{"formula": "InAlS2", "sg": "I212121", "xc": "PBEsol", "density of states within about 0.2 eV of the Fermi energy [states/eV per atom]": 0.087}